Crystal	Symmetry	System	Functional	Remark	Result
vitreous GeSe	-	reaction Ge-Ge + NH3 → Ge-NH2 + H-Ge of one molecule with one Ge-Ge bond, IS with molecule adjacent, typical 2.64 Å Ge–Ge bond with attacked Ge (2 Se, 1 Ge) and leaving Ge (2 Se, 2 Ge, angles to the bond 109°, 111°, 131°)	r2SCAN+rVV10	a learned potential made the glass	Bader charge on Ge at the site of attack 0.76 e; QTAIM charge of the leaving Ge atom 0.44 e; QTAIM charge of the molecule's N atom -1.32 e; AIM charge on the hydrogen atom being transferred 0.44 e
a-In–Ga–Zn–O with cation ratio In:Ga:Zn = 1:3:6	-	O atom (bonded to 1 In, 1 Ga and 1 Zn; 2.82 Å from the defect) at an O vacancy holding one H (charge -1; as H on metal; the missing O was bonded to 1 In, 1 Ga and 2 Zn; nearest metals Zn at 1.9 Å, Zn at 2.0 Å, Ga at 2.0 Å, In at 2.2 Å and Zn at 2.8 Å)	HSE06 on r2SCAN geometries	such values missed their lab check; a learned potential made the glass; it may ionize in a larger cell; metals trap two of the electrons, and in HSE06 such forms are almost never as stable as charge +1	¹⁷O NMR quadrupolar coupling parameter C_Q 3.11 MHz
4H-silicon carbide	-	Ga_Si-B_Si, 4H structure, charge state 0, defect point group C1	DFT (r2SCAN)	-	shortest defect bond length d_B-C from a single-k-point calculation in the 96-site supercell 1.635 angstrom; total spin magnetic moment 0 μB
Si-Ge oxidation reaction of Si(GeH3)(OH)F-GeH3 (a molecular model of SiGe) with aqueous peroxyacetic acid	-	1 M etchant, 3 extra explicit solvent waters, competing path to the lowest found, oxidation in multiple steps	PBE0-D3(BJ)/SMD//B3LYP-D4	this method missed its lab check; ωB97M-V's barriers for Ge and SiGe are far above those from measured etch rates	ΔG‡ at 25 °C (maximum rise in G from the reactants or any prior minimum) 59.4 kJ/mol
baddeleyite (zirconium dioxide)	-	H_i-Mg_Zr, charge 0, spin 1/2, about C1 symmetry, nucleus: Zr with 7 O at 2.05 to 2.31 Å, 2.12 Å from the atom with the most spin	DD-PBE0 on HSE06 geometries	this charge is never the stable one; the isotropic part is numerically unsure by about 3 MHz; the isotropic part lacks core polarization	⁹¹Zr isotropic hyperfine coupling constant 10.0 MHz
monoclinic HfO2	P21/c	Br on O's site, charge 0, spin 1/2, on the O site with 3 Hf at a mean 2.08 Å, about C1 symmetry, nucleus: O with 4 Hf at 2.12 to 2.21 Å, 2.12 Å from the atom with the most spin	DD-PBE0 on HSE06 geometries	-	isotropic part of the ¹⁷O hyperfine tensor 0.14 MHz; uniaxial hyperfine constant b of the oxygen-17 nucleus (A∥ = a + 2b) -3.02 MHz; nuclear quadrupole coupling constant of ¹⁷O -1.06 MHz; net spin within the atom's Voronoi cell 0.042 electrons
bare TiN(100)	-	Sn atom (bonded to 4 Cl) of intact adsorbed SnCl4, coverage 0.86 per nm²	PBEsol ΔSCF on r2SCAN+rVV10 geometries	not checked against measurements	shift in Sn 3d5/2 core ionisation energy (binding energy plus adsorbate-free surface work function) relative to tin attached to 4 Cl in SnCl4 gas -5.08 eV
monoclinic P21/c Hf0.5Zr0.5O2 doped with 6.25% Sn on the cation sites	-	film constrained in plane to the (111) net of the polar phase, biaxially strained by 0%, own lowest-energy orientation, alloy modeled by one Hf15Zr15Sn2O64 SQS	DFT (r2SCAN)	not checked against measurements; the monoclinic phase is strongly distorted	total energy difference with respect to the Pca2_1 ferroelectric film 11.8 meV per formula unit